Relaxed structures from a DFT study of Ni on Zn's site in Zn4SeS3 (P-43m)

They can include metastable forms and reference structures, such as a clean host or a free molecule. Learned potentials proposed many of the starting structures, and made any amorphous part.

A periodic cell (NiS18Se6Zn23, net moment 2 μB), relaxed in HSE06:
48
Lattice="-5.4591 -5.4591 5.4591 -5.4591 5.4591 5.4591 -5.4591 0 -10.9182" pbc="T T T"
Zn -6.84 -1.379 -9.52
S -8.197 -0.016 -8.177
Zn -6.868 1.396 -6.867
Zn -9.522 -1.421 -6.837
Se -5.455 -0.01 -5.474
S -8.195 2.722 -5.466
Se -10.863 -5.401 -5.402
S -8.234 -2.782 -5.42
Zn -6.868 -1.413 -4.083
Zn -9.526 1.399 -4.054
Ni -9.511 -4.042 -3.941
S -10.965 -2.698 -2.753
S -5.455 -2.719 -2.738
S -8.178 -0.004 -2.739
S -2.711 0.001 -2.724
S -10.927 2.724 -2.72
S -5.438 2.71 -2.739
Zn -6.85 -4.069 -1.422
Zn -14.981 -1.372 -1.376
Zn -9.523 -1.399 -1.422
Zn -4.054 -1.392 -1.401
Zn -12.332 1.401 -1.378
Zn -6.852 1.396 -1.402
Zn -9.506 4.058 -1.418
S -8.19 -2.739 -0.024
Se -10.904 -0.001 -0.009
Se -5.46 -0.004 0.004
S -8.178 2.735 -0.007
Zn -9.503 -4.077 1.388
Zn -12.283 -1.435 1.372
Zn -6.866 -1.406 1.389
Zn -9.512 1.406 1.394
Zn -4.064 1.397 1.415
Zn -6.848 4.064 1.398
S -5.469 -2.725 2.731
S -13.61 -0.034 2.687
S -8.188 0 2.723
S -5.449 2.745 2.742
Zn -6.842 -4.062 4.084
Zn -9.516 -1.404 4.055
Zn -6.857 1.407 4.052
Se -10.911 0.004 5.449
S -8.196 -2.734 5.464
Se -5.463 0.007 5.452
S -8.173 2.746 5.457
Zn -6.895 -1.362 6.843
Zn -9.523 1.421 6.853
S -8.204 0.023 8.193

A periodic cell (NiS18Se6Zn23, charge +1, net moment 3 μB), relaxed in DD-RSH-CAM with forces of up to 0.10 eV/Å left:
48
Lattice="-5.4591 -5.4591 5.4591 -5.4591 5.4591 5.4591 -5.4591 0 -10.9182" pbc="T T T"
Zn -6.892 -1.426 -9.451
S -8.185 0.013 -8.168
Zn -6.847 1.396 -6.84
S -8.207 -2.749 -5.459
Se -10.907 0.009 -5.455
Se -5.454 -0.017 -5.453
S -8.18 2.724 -5.454
Ni -9.512 -4.064 -4.064
Zn -9.515 1.397 -4.053
Zn -6.858 -1.409 -4.045
S -10.912 -2.753 -2.759
S -13.631 0.011 -2.736
S -8.189 -0.011 -2.733
S -2.72 0.01 -2.722
S -10.911 2.732 -2.72
Zn -6.857 -4.037 -1.404
Zn -14.905 -1.422 -1.429
Zn -9.496 -1.41 -1.399
Zn -4.061 -1.393 -1.395
Zn -12.303 1.395 -1.396
Zn -6.86 1.405 -1.401
Zn -9.512 4.056 -1.39
S -8.185 -2.734 0.007
Se -10.912 -0.018 -0.004
Se -5.459 0.007 -0.001
S -8.179 2.738 0.003
Zn -9.531 -4.053 1.401
Zn -12.304 -1.407 1.401
Zn -6.858 -1.389 1.399
Zn -9.515 1.399 1.386
Zn -4.064 1.397 1.401
Zn -6.856 4.068 1.397
S -10.914 -2.724 2.737
S -5.447 -2.726 2.722
S -13.662 0.001 2.706
S -8.19 0.008 2.727
S -10.905 2.73 2.73
S -5.454 2.744 2.746
Zn -6.892 -3.988 4.028
Zn -9.518 -1.388 4.057
Zn -4.068 -1.392 4.063
Zn -6.858 1.393 4.063
Se -10.93 0.004 5.448
Se -5.514 5.411 5.403
S -8.193 -2.722 5.472
S -8.177 2.74 5.465
Zn -6.849 -1.388 6.845
Zn -9.524 1.394 6.845

A periodic cell (NiS18Se6Zn23, charge +1, atomic moments summing to 2.5 μB), relaxed in r2SCAN with forces of up to 0.19 eV/Å left:
48
Lattice="-5.4591 -5.4591 5.4591 -5.4591 5.4591 5.4591 -5.4591 0 -10.9182" pbc="T T T"
Zn -6.874 -1.403 -9.488
S -8.195 -0.004 -8.18
Zn -6.861 1.383 -6.854
Se -10.916 0 -5.458
S -8.178 2.734 -5.462
Se -10.873 -5.424 -5.416
S -8.233 -2.781 -5.411
Se -5.466 -0.006 -5.448
Zn -9.513 1.396 -4.057
Ni -9.501 -4.054 -4.049
Zn -6.864 -1.407 -4.035
S -10.864 -2.786 -2.776
S -8.183 0.001 -2.729
S -2.718 -0.009 -2.712
S -10.921 2.732 -2.726
Zn -6.855 -4.036 -1.403
Zn -14.945 -1.405 -1.412
Zn -9.488 -1.407 -1.405
Zn -4.07 -1.398 -1.391
Zn -12.321 1.386 -1.409
Zn -6.855 1.406 -1.394
Zn -9.535 4.059 -1.391
S -8.192 -2.74 0.002
Se -10.913 -0.006 -0.025
Se -5.462 0.006 0.005
S -8.189 2.741 -0.01
Zn -9.515 -4.059 1.421
Zn -12.301 -1.395 1.383
Zn -6.853 -1.4 1.397
Zn -9.505 1.393 1.393
Zn -4.072 1.41 1.409
Zn -6.855 4.066 1.393
S -10.928 -2.719 2.729
S -5.45 -2.741 2.728
S -13.694 0.045 2.682
S -8.183 -0.003 2.725
S -10.912 2.722 2.719
S -5.463 2.753 2.745
Zn -6.872 -4.033 4.049
Zn -9.518 -1.392 4.056
Zn -4.082 -1.403 4.062
Zn -6.863 1.402 4.051
Se -10.923 0.007 5.445
S -8.192 -2.733 5.465
S -8.167 2.749 5.453
Zn -6.85 -1.406 6.84
Zn -9.509 1.41 6.84
S -8.183 -0.007 8.175
